Calculated properties

ordered NbS0.75Se1.25 (P3m1, no. 156), uniaxially strained by +1.2% along [1-100] | rVV10 | calculated E_gap: 0.0 eV
quartz (silica) (P3221, no. 154), [1-100]–[0001] shear strain: +6.75% | GGA-PBEsol | calculated E_gap: 5.6 eV [experiment: unstrained SiO2 (quartz, P3121): band gap = 9.0 eV (approximate)]
Pt3S4Se2 (P3m1, no. 156) | HSE | calculated E_gap: 0.8 eV
tin sesquiselenide (C2/m, no. 12) | HSE12s | calculated E_gap: 0.0 eV
Pd2AuIn3 intermetallic (P-3m1, no. 164) | r²SCAN | calculated E_gap: 0.0 eV
BeMg3SeTeS2 (Cm, no. 8) | DD-r2SCANH+SOC | calculated E_gap: 4.1 eV
BaFeRhP2 (I-4m2) | AM05 | calculated E_gap: 0.0 eV
BeZnPbSiAs4 (I-4) | LAK | calculated E_gap: 0.2 eV
paramontroseite vanadium dioxide, (001) biaxial strain, ε = +2% | HSE (remark: doubtful) | calculated E_gap: 1.2 eV [experiment: unstrained VO2 (phase not stated): band gap = 0.6 eV (insulating phase)]
Al3GaO4 (P1), +1.2% uniaxial strain along [001] | evGW@r2SCAN | calculated E_gap: 4.8 eV
In2GeO (R-3m) | HSE | calculated E_gap: 0.0 eV
Ag5Sn (P-62m), -1% biaxial strain in the (0001) plane | optB86b-vdW | calculated E_gap: 0.0 eV
CsI2 (C2/m), +1% biaxial strain in the (100) plane | HSE | calculated E_gap: 2.3 eV
KCu3SSe (P3m1) | HSE03 | calculated E_gap: 2.3 eV
Au4GeBi2S (I4/mmm, no. 139) | GGA-PBEsol | calculated E_gap: 0.0 eV
NiSbTe (Pmn21) | HSE | calculated E_gap: 0.0 eV